Simulation summary

When tetragonal Mo5Si3 (space group I4/mcm) is calculated with DFT-r2SCAN, the r.m.s. velocity on the Fermi surface is 3.62 10⁵ m/s, the a-axis plasma frequency is 3.51 eV, the plasma frequency ωp along b is 3.51 eV and the plasma energy along the c direction is 3.21 eV.